At the r2SCAN+rVV10 level, BaGeSiF (space group P4/nmm) shows a formation energy of -1.72 eV/atom.

At the r2SCAN+rVV10 level, Ag₂S₄W (space group I-42m, no. 121) shows a formation energy of -0.34 eV/atom.

According to r2SCAN+rVV10, Bi₃LaS₆ (space group P2₁/c, no. 14) has a formation energy of -0.97 eV/atom.

At the r²SCAN level, AsO₆ScSr₂ (space group P-3m1, no. 164) shows a formation energy of -2.83 eV/atom.

At the r²SCAN level, TlAlW2O8 (space group P-3m1) shows a formation energy of -2.36 eV/atom.

According to r²SCAN, Sb₂TeTh₂Y (space group P3m1, no. 156) has a formation energy of -1.24 eV/atom.

According to r2SCAN+rVV10, BaHgMgP (space group P4/nmm, no. 129) has a formation energy of -0.84 eV/atom.

At the r2SCAN+rVV10 level, ClH (space group R3, no. 146) shows a formation energy of -0.61 eV/atom.

At the r²SCAN level, LiSbYb (space group Pnma, no. 62) shows a formation energy of -1.06 eV/atom.

At the vdW-DF3-opt2 level, IrO₃Tl (space group R-3, no. 148) shows a formation energy of -0.85 eV/atom.

According to r²SCAN, BePtSi (space group Pnma, no. 62) has a formation energy of -0.44 eV/atom.

According to GGA-PBEsol, HgIn₃Pd₄ (space group P4/mmm, no. 123) has a formation energy of -0.47 eV/atom.